Computed values

PBEsol gives Na2MgCl2Br2 in No. 65 a calculated lowest direct bandgap of 4.559 eV.